Calculated properties

At the DFT-PBE level, Pd$_{8}$Se (Cmmm) shows a net magnetization of 0.00 μB/atom.
At the DFT (r2SCAN) level, ZrCoGeH (P4/nmm) shows an incompressibility of 164 GPa.